{"compound": "V2Ru3Ir3", "space_group": "No. 166", "system": "1 + 1 superlattice", "method": "PBEsol", "mean atomic volume [Å^3/atom]": 13.4}